## Al2Mo3TaTi2 (space group No. 5)
N12 results
average DOS within approximately ±0.2 eV of the Fermi level: 1.149 states/eV per atom

## MnRh2Al3 (space group P4/mmm), +3% biaxial strain in the (110) plane
TPSS results
average DOS within approximately ±0.2 eV of the Fermi level: 0.316 states/eV per atom
DOS spin polarization near E_F: -7.99 %
largest on-site spin moment: 2.581 μB

## HfMg2Zn6 (space group No. 191)
LDA results
average DOS within approximately ±0.2 eV of the Fermi level: 0.407 states/eV per atom

## C15 NbCr2 (space group Fd-3m), +1.5% biaxial strain in the (001) plane, other dimensions held
r²SCAN results
average DOS within approximately ±0.2 eV of the Fermi level: 1.011 states/eV per atom
E(ε) − E(0): 9.623 meV per atom
average in-plane stress (σ_xx + σ_yy)/2 (tensile > 0): 7.234 GPa

## BaKO6Ta2 (space group No. 225)
WC results
average DOS within approximately ±0.2 eV of the Fermi level: 0.165 states/eV per atom

## CoGe2Hf (space group No. 129), under biaxial strain of +1.5% in the (110) plane
r2SCAN+rVV10 results
average DOS within approximately ±0.2 eV of the Fermi level: 0.428 states/eV per atom
E(ε) − E(0): 6.689 meV per atom
average in-plane stress (σ_xx + σ_yy)/2 (tensile > 0): 4.500 GPa

## Pt2S2Se4Zr (space group No. 156)
HSE06+D3(BJ) results
average DOS within approximately ±0.2 eV of the Fermi level: 0.102 states/eV per atom
G_H: 41.66 GPa
Young's modulus (Voigt–Reuss–Hill average): 100.8 GPa
stiffness matrix element C11: 182.5 GPa
stiffness matrix element C12: 48.88 GPa
stiffness matrix element C13: 26.16 GPa

## GeRhY2 (space group No. 38)
HSE06 results
average DOS within approximately ±0.2 eV of the Fermi level: 0.560 states/eV per atom
mean magnitude of the group velocity on the Fermi surface: 4.011 10⁵ m/s
G_H: 29.96 GPa
Young's modulus (Voigt–Reuss–Hill average): 80.85 GPa
ν_VRH: 0.349
polycrystalline P-wave velocity: 4.418 km/s